First-principles data

formula, symmetry, system, method, strain-induced change in total energy [meV atom⁻¹], uniaxial stress (tension positive) [GPa]
CdHgSTe, P3m1, +1% [0001] uniaxial strain, PBE+D3(BJ), 0.539, 0.585